Relaxed structures from a DFT study of interstitial H at the As core of the 90° Shockley partial in AlAs (F-43m)

They can include metastable forms and reference structures, such as a clean host or a free molecule. Learned potentials proposed many of the starting structures, and made any amorphous part.

The defect in the dipole's cell (Al288As288H, charge -3), relaxed in r2SCAN:
577
Lattice="19.6482 -19.728 0.0167 22.0094 19.728 -0.0284 0 0 16.0645" pbc="T T T"
Al 22.73 -16.03 0.012
As 22.629 -13.569 0.012
Al 18.008 -12.735 0.009
Al 24.916 -12.712 0.01
As 10.988 -10.283 0.008
As 17.979 -10.27 0.011
As 24.88 -10.27 0.017
Al 20.3 -9.451 0.018
Al 27.189 -9.484 0.013
As 27.182 -7.05 0.034
As 20.333 -6.991 0.025
Al 15.715 -6.153 0.01
Al 22.652 -6.163 0.031
Al 8.613 -6.131 0.011
As 8.522 -3.672 0.017
As 15.85 -3.694 0.012
As 22.766 -3.704 0.044
Al 18.212 -2.871 0.027
As 18.584 -0.428 0.024
Al 1.126 0.414 0.002
Al 7.939 0.403 0.042
Al 20.91 0.42 0.033
As 28.206 2.823 0.034
As 21.198 2.875 0.025
As 14.406 3.017 0
Al 30.629 3.589 -0.003
Al 23.535 3.703 0.036
Al 16.69 3.762 0.018
As 30.647 6.09 -0.015
As 16.756 6.203 0.013
As 23.64 6.167 0.015
Al 12.163 6.998 -0.009
Al 19.052 7.013 0.01
Al 25.975 6.978 0.017
As 12.153 9.436 0
As 26.003 9.447 -0.003
As 19.067 9.464 -0.004
Al 14.461 10.226 0.004
Al 21.369 10.289 -0.008
Al 28.332 10.27 -0.006
As 14.44 12.661 0.001
As 28.303 12.739 -0.018
Al 29.499 -6.322 0.053
As 29.491 -3.913 0.098
Al 25.089 -2.877 0.056
As 3.463 -0.417 0.068
As 25.368 -0.422 0.066
Al 27.692 0.382 0.14
Al 13.974 0.619 0.271
Al 11.652 0.609 1.377
As 34.75 -0.449 1.801
As 12.258 -3.581 1.866
Al 35.16 -2.834 1.946
Al 31.001 0.335 1.942
As 10.971 2.936 1.935
As 16.984 -16.85 1.997
Al 19.287 -16.022 2.012
As 19.177 -13.56 2.015
As 26.071 -13.523 2.002
Al 14.469 -12.781 2.007
Al 21.485 -12.739 2.021
As 14.472 -10.291 2.009
As 21.449 -10.28 2.025
As 28.343 -10.271 2.017
Al 16.807 -9.456 2.021
Al 30.661 -9.505 2.033
Al 9.829 -9.415 2.02
Al 23.755 -9.448 2.031
As 16.851 -6.984 2.032
As 23.778 -6.994 2.039
As 9.842 -6.916 2.016
Al 19.189 -6.163 2.037
Al 26.088 -6.18 2.042
Al 32.934 -6.228 2.003
Al 12.191 -6.068 1.954
As 32.906 -3.789 1.986
As 5.039 -3.672 2.018
Al 14.701 -2.82 2.002
Al 39.376 0.422 1.962
As 31.765 2.722 2.003
As 4.233 2.87 2
As 17.77 2.868 2.026
As 24.683 2.876 2.048
Al 34.211 3.527 1.965
Al 20.074 3.706 2.036
Al 6.494 3.757 1.97
Al 13.238 3.799 1.986
As 27.14 6.142 2.025
As 34.147 6.05 1.977
As 13.299 6.235 2.016
As 20.18 6.167 2.019
Al 29.494 6.934 2.012
Al 8.72 7.019 1.973
Al 15.607 6.997 2.019
Al 22.493 6.998 2.021
As 15.614 9.439 2.013
As 29.517 9.432 1.998
As 22.524 9.461 2.003
Al 17.908 10.271 2.003
Al 24.843 10.288 2.002
As 17.867 12.72 1.985
As 24.814 12.753 1.989
Al 20.157 13.556 1.982
Al 27.135 13.59 1.991
As 20.049 16.008 1.96
Al 22.332 16.847 1.969
As 22.044 19.303 1.978
As 30.651 -7.078 2.055
As 19.319 -3.701 2.052
As 26.165 -3.726 2.064
Al 21.661 -2.862 2.058
Al 28.475 -2.923 2.08
Al 7.362 -2.793 2.058
As 15.268 -0.424 2.08
As 21.976 -0.411 2.074
Al 4.659 0.423 2.055
Al 17.542 0.407 2.058
Al 24.323 0.426 2.101
Al 27.064 3.663 2.06
As 28.682 -0.462 2.166
As 7.039 -0.343 2.184
H 33.275 -0.714 3.47
As 11.8 -0.391 3.689
Al 35.898 0.353 3.782
Al 11.203 -2.763 3.936
As 20.45 -16.852 4.02
Al 22.747 -16.023 4.029
As 15.682 -13.571 4.011
As 22.637 -13.565 4.028
Al 18.002 -12.744 4.02
Al 24.933 -12.734 4.026
As 10.99 -10.294 4.019
As 17.979 -10.28 4.025
As 24.892 -10.282 4.033
Al 20.3 -9.455 4.032
Al 27.196 -9.473 4.028
Al 13.311 -9.416 4.008
As 20.34 -6.995 4.04
As 27.191 -7.036 4.046
As 13.334 -6.921 3.995
Al 22.658 -6.157 4.048
Al 15.692 -6.13 4.038
Al 8.686 -6.015 4.027
As 36.268 -3.736 3.964
As 8.718 -3.496 4.037
Al 31.762 -3.109 4.033
Al 3.8 -2.875 4.017
As 31.86 -0.687 4.015
As 3.469 -0.421 4.019
As 38.264 -0.418 3.953
Al 1.149 0.421 4.001
As 35.474 2.819 3.963
As 14.327 2.865 3.981
As 21.202 2.877 4.047
As 7.569 3.014 4.005
Al 30.624 3.552 4.044
Al 16.628 3.685 4.024
Al 37.784 3.688 3.968
Al 9.869 3.79 3.964
As 16.728 6.144 4.021
As 30.654 6.064 4.024
As 9.864 6.234 3.975
As 23.648 6.178 4.03
Al 32.99 6.931 3.988
Al 12.163 7.023 4.021
Al 19.03 6.977 4.025
Al 25.983 6.998 4.025
As 19.055 9.434 4.008
As 12.158 9.454 4.031
As 26.024 9.474 4.009
Al 14.462 10.253 4.011
Al 21.358 10.27 4.011
Al 28.358 10.311 3.999
As 14.433 12.692 3.997
As 21.319 12.729 3.992
As 28.363 12.802 3.993
Al 16.712 13.547 3.987
Al 23.624 13.557 3.995
As 23.509 16.014 3.982
Al 18.883 16.854 3.96
Al 29.497 -6.263 4.051
As 29.479 -3.842 4.088
As 15.793 -3.662 4.055
As 22.781 -3.701 4.061
Al 18.175 -2.857 4.055
Al 25.104 -2.861 4.086
As 18.543 -0.413 4.12
As 25.429 -0.416 4.11
Al 14.096 0.391 4.057
Al 20.875 0.424 4.093
As 28.208 2.818 4.081
Al 23.538 3.711 4.053
Al 27.803 0.353 4.27
Al 8.056 0.616 4.279
Al 10.375 0.607 5.393
As 34.908 -0.431 5.859
As 10.985 2.94 5.949
As 16.969 -16.851 6.012
Al 19.28 -16.026 6.026
As 19.173 -13.562 6.031
As 26.068 -13.521 6.048
Al 14.501 -12.745 6.017
Al 21.484 -12.739 6.036
As 14.487 -10.266 6.014
As 21.451 -10.278 6.041
As 28.343 -10.269 6.035
Al 9.83 -9.417 6.024
Al 16.819 -9.449 6.031
Al 23.758 -9.442 6.039
As 16.863 -6.984 6.033
As 9.842 -6.919 6.03
Al 32.95 -6.273 6.042
Al 19.198 -6.164 6.046
Al 12.188 -6.069 6.023
As 32.917 -3.847 6.042
As 5.015 -3.705 6.017
As 12.248 -3.579 6.03
Al 35.136 -2.892 5.967
Al 7.326 -2.812 6.028
Al 39.364 0.423 5.964
As 31.924 2.775 6.047
As 4.223 2.876 6.028
As 17.745 2.865 6.043
Al 34.268 3.639 5.984
Al 13.272 3.732 5.997
Al 6.493 3.759 6.038
As 34.19 6.125 5.996
As 13.295 6.183 6.015
As 20.174 6.159 6.037
As 27.132 6.166 6.037
Al 8.721 7.017 5.993
Al 15.597 6.982 6.022
Al 22.491 6.987 6.038
Al 29.483 6.961 6.011
As 15.611 9.426 6.012
As 22.52 9.451 6.021
As 29.513 9.45 6.006
Al 17.907 10.258 6.011
Al 24.839 10.272 6.018
As 17.871 12.706 5.986
As 24.804 12.736 6.003
Al 20.157 13.557 5.996
Al 27.123 13.567 5.997
As 20.049 16.014 5.973
Al 22.334 16.854 5.989
As 22.062 19.316 5.992
Al 30.652 -9.481 6.05
As 23.788 -6.987 6.053
As 30.644 -7.049 6.058
Al 26.102 -6.166 6.058
As 19.328 -3.706 6.052
As 26.204 -3.72 6.08
Al 21.668 -2.867 6.067
Al 14.661 -2.797 6.082
Al 28.501 -2.831 6.098
As 6.763 -0.411 6.109
As 22 -0.419 6.082
Al 4.491 0.414 6.067
Al 17.373 0.418 6.118
Al 24.321 0.427 6.096
Al 32.534 0.352 6.131
As 24.678 2.881 6.062
Al 20.064 3.694 6.051
Al 27.045 3.695 6.062
As 29.082 -0.478 6.156
As 14.986 -0.35 6.211
As 10.232 -0.405 7.689
Al 10.839 -2.788 7.942
Al 35.961 0.378 7.867
As 20.441 -16.854 8.039
Al 22.735 -16.022 8.047
As 15.681 -13.561 8.03
As 22.637 -13.559 8.046
Al 18.004 -12.738 8.04
Al 24.924 -12.695 8.042
As 10.988 -10.28 8.037
As 17.979 -10.272 8.043
As 24.898 -10.248 8.048
Al 13.321 -9.438 8.026
Al 20.302 -9.45 8.049
Al 27.209 -9.445 8.042
As 13.366 -6.96 8.01
Al 15.715 -6.151 8.044
Al 8.613 -6.131 8.041
As 36.28 -3.781 7.964
As 8.522 -3.673 8.048
As 15.85 -3.693 8.048
Al 3.821 -2.866 8.037
As 38.288 -0.431 7.979
Al 27.793 0.361 8.01
As 35.478 2.827 7.995
As 7.634 2.879 8.018
As 14.407 3.016 8.032
Al 30.611 3.602 8.018
Al 37.792 3.697 7.998
Al 9.887 3.772 7.963
Al 16.689 3.766 8.048
As 30.646 6.1 8.01
As 9.857 6.215 7.996
As 16.754 6.208 8.038
Al 32.986 6.948 8.002
Al 12.162 6.996 8.022
Al 19.051 7.014 8.041
As 12.153 9.433 8.031
As 26.004 9.444 8.032
As 19.064 9.466 8.028
Al 14.465 10.209 8.026
Al 21.368 10.288 8.026
Al 28.332 10.269 8.019
As 14.445 12.638 8.022
As 21.324 12.744 8.01
As 28.303 12.738 8.011
Al 16.72 13.506 7.992
Al 23.632 13.567 8.011
As 23.521 16.024 8.001
Al 18.884 16.835 7.981
As 20.339 -6.988 8.058
As 27.226 -7 8.06
Al 22.661 -6.156 8.062
Al 29.537 -6.209 8.07
As 29.583 -3.768 8.081
As 22.783 -3.699 8.077
Al 31.898 -3.036 8.104
Al 18.212 -2.868 8.067
Al 25.11 -2.861 8.075
As 3.466 -0.417 8.113
As 18.59 -0.426 8.07
As 25.431 -0.414 8.094
Al 1.132 0.417 8.058
Al 7.942 0.403 8.075
Al 20.92 0.42 8.091
As 28.206 2.83 8.053
As 21.202 2.875 8.066
Al 23.542 3.698 8.074
As 23.642 6.164 8.052
Al 25.978 6.975 8.053
Al 13.974 0.618 8.304
As 32.418 -0.628 8.393
Al 11.652 0.609 9.408
As 34.727 -0.601 9.726
As 12.259 -3.578 9.898
As 16.98 -16.849 10.029
Al 19.287 -16.019 10.045
As 19.176 -13.558 10.046
As 26.069 -13.522 10.034
Al 14.474 -12.77 10.039
As 14.477 -10.282 10.041
As 28.335 -10.273 10.046
Al 9.831 -9.408 10.048
As 9.843 -6.911 10.046
Al 12.192 -6.064 9.986
Al 35.129 -3.019 9.978
Al 14.7 -2.817 10.035
Al 39.324 0.42 10.009
As 31.756 2.811 10.045
As 4.235 2.87 10.033
As 10.97 2.934 9.966
Al 34.189 3.567 9.993
Al 6.495 3.759 10.002
Al 13.237 3.798 10.017
As 34.152 6.077 10.006
As 13.299 6.232 10.046
Al 8.717 7.018 10.004
Al 15.608 6.993 10.049
Al 29.494 6.951 10.035
As 15.614 9.432 10.044
As 29.517 9.443 10.026
As 22.524 9.462 10.037
Al 17.905 10.269 10.037
Al 24.844 10.286 10.036
As 17.861 12.721 10.022
As 24.815 12.751 10.023
Al 20.152 13.555 10.017
Al 27.136 13.587 10.023
As 20.037 16.01 10
Al 22.323 16.849 10.005
As 22.006 19.305 10.017
Al 21.486 -12.735 10.052
As 21.456 -10.274 10.055
Al 16.812 -9.451 10.053
Al 30.648 -9.507 10.057
Al 23.763 -9.438 10.061
As 30.633 -7.08 10.07
As 16.857 -6.979 10.064
As 23.796 -6.983 10.067
Al 32.946 -6.348 10.063
Al 19.196 -6.158 10.068
Al 26.109 -6.16 10.068
As 32.913 -3.951 10.096
As 5.041 -3.675 10.051
As 19.334 -3.695 10.085
As 26.215 -3.705 10.079
Al 21.68 -2.856 10.089
Al 28.539 -2.9 10.096
Al 7.364 -2.795 10.09
As 15.267 -0.422 10.115
As 22.035 -0.407 10.118
As 28.815 -0.444 10.082
Al 4.667 0.424 10.091
Al 17.539 0.412 10.094
Al 24.411 0.417 10.141
Al 31.119 0.411 10.133
As 17.768 2.874 10.058
As 24.702 2.874 10.088
Al 20.073 3.711 10.07
Al 27.082 3.652 10.085
As 27.148 6.136 10.062
As 20.178 6.172 10.052
Al 22.493 6.999 10.054
As 7.045 -0.344 10.218
As 11.797 -0.391 11.721
Al 35.675 0.345 11.897
As 20.453 -16.851 12.048
As 15.673 -13.581 12.042
Al 13.318 -9.404 12.04
As 13.338 -6.912 12.027
As 36.254 -3.743 12.036
Al 3.8 -2.876 12.047
Al 11.203 -2.763 11.968
As 32.062 -0.638 11.988
As 3.465 -0.422 12.046
As 38.119 -0.418 11.955
Al 1.143 0.42 12.025
As 35.437 2.821 11.986
As 14.325 2.866 12.013
As 7.569 3.013 12.037
Al 37.772 3.672 11.997
Al 9.868 3.787 11.995
As 9.861 6.23 12.004
Al 12.159 7.018 12.05
Al 32.999 6.958 12.021
As 19.052 9.439 12.044
As 26.026 9.47 12.042
Al 21.356 10.272 12.043
Al 28.359 10.311 12.032
As 21.316 12.73 12.025
As 28.365 12.802 12.026
Al 16.707 13.533 12.033
Al 23.622 13.557 12.026
As 23.507 16.014 12.011
Al 18.863 16.862 11.994
Al 22.749 -16.021 12.059
As 22.637 -13.563 12.059
Al 17.997 -12.75 12.052
Al 24.934 -12.731 12.058
As 10.995 -10.274 12.051
As 17.98 -10.282 12.056
As 24.895 -10.278 12.065
Al 20.302 -9.454 12.062
Al 27.2 -9.466 12.06
As 20.349 -6.991 12.069
As 27.204 -7.024 12.075
Al 22.669 -6.152 12.074
Al 29.514 -6.248 12.078
Al 15.696 -6.124 12.069
Al 8.687 -6.015 12.059
As 29.543 -3.817 12.108
As 15.798 -3.657 12.086
As 22.811 -3.692 12.087
As 8.719 -3.497 12.07
Al 31.828 -3.001 12.073
Al 18.181 -2.853 12.083
Al 25.145 -2.857 12.097
As 18.554 -0.408 12.147
Al 14.091 0.393 12.089
Al 20.891 0.425 12.114
As 28.259 2.842 12.128
As 21.205 2.88 12.078
Al 30.654 3.636 12.083
Al 16.625 3.689 12.057
Al 23.542 3.713 12.081
As 16.725 6.147 12.056
As 30.657 6.123 12.059
As 23.65 6.179 12.062
Al 19.027 6.982 12.058
Al 25.987 6.994 12.058
As 12.153 9.449 12.054
Al 14.468 10.214 12.059
As 14.444 12.639 12.063
As 25.577 -0.415 12.166
Al 28.003 0.379 12.216
Al 8.06 0.615 12.312
Al 10.376 0.607 13.428
As 16.964 -16.854 14.034
As 14.493 -10.255 14.045
As 5.016 -3.706 14.047
Al 35.107 -2.9 14.047
As 34.876 -0.44 14.049
Al 32.554 0.432 13.999
Al 39.322 0.415 13.955
As 10.985 2.941 13.982
Al 13.271 3.734 14.03
Al 34.283 3.679 14.027
As 13.293 6.185 14.047
As 34.2 6.155 14.029
Al 8.719 7.011 14.023
As 29.512 9.458 14.046
Al 24.84 10.273 14.048
As 17.868 12.712 14.034
As 24.805 12.736 14.033
Al 20.155 13.562 14.027
Al 27.124 13.566 14.029
As 20.044 16.02 13.999
Al 22.33 16.858 14.013
As 22.035 19.317 13.996
Al 19.276 -16.03 14.052
As 19.168 -13.566 14.062
As 26.066 -13.524 14.08
Al 14.512 -12.732 14.051
Al 21.479 -12.745 14.067
As 21.445 -10.283 14.072
As 28.339 -10.276 14.065
Al 23.752 -9.453 14.07
Al 30.65 -9.495 14.076
Al 9.832 -9.413 14.061
Al 16.825 -9.443 14.062
As 30.636 -7.066 14.088
As 16.868 -6.98 14.063
As 23.775 -6.999 14.085
As 9.843 -6.916 14.065
Al 32.94 -6.283 14.079
Al 19.203 -6.161 14.074
Al 26.09 -6.199 14.089
Al 12.189 -6.067 14.056
As 32.896 -3.861 14.078
As 19.337 -3.703 14.077
As 26.167 -3.749 14.115
As 12.249 -3.577 14.063
Al 21.678 -2.865 14.087
Al 7.327 -2.813 14.06
Al 14.661 -2.796 14.113
As 6.764 -0.413 14.138
As 22.025 -0.417 14.095
Al 4.492 0.412 14.092
Al 17.369 0.42 14.141
Al 24.351 0.431 14.098
As 31.946 2.844 14.062
As 4.223 2.874 14.058
As 17.743 2.867 14.074
As 24.682 2.884 14.091
Al 20.061 3.697 14.078
Al 27.049 3.686 14.103
Al 6.492 3.756 14.069
As 20.173 6.161 14.067
As 27.137 6.159 14.071
Al 15.598 6.976 14.064
Al 22.489 6.99 14.068
Al 29.483 6.973 14.057
As 15.614 9.418 14.065
As 22.52 9.452 14.051
Al 17.905 10.262 14.05
Al 28.492 -3.019 14.156
As 14.984 -0.348 14.24
As 28.969 -0.613 14.381
As 31.233 -0.624 15.715
As 10.231 -0.405 15.724
As 13.365 -6.961 16.043
As 36.278 -3.754 16.028
Al 31.727 -3.041 16.04
Al 10.839 -2.788 15.975
As 38.33 -0.425 15.999
Al 36.01 0.391 16.026
As 35.498 2.842 16.019
Al 37.801 3.706 16.029
Al 9.887 3.773 15.996
As 9.857 6.216 16.028
Al 32.988 6.944 16.045
As 21.326 12.745 16.038
Al 16.714 13.532 16.038
Al 23.632 13.568 16.04
As 23.522 16.026 16.024
Al 18.889 16.844 16.012
As 20.435 -16.858 16.065
As 15.688 -13.554 16.063
Al 13.321 -9.44 16.059
Al 3.821 -2.866 16.064
As 7.633 2.879 16.05
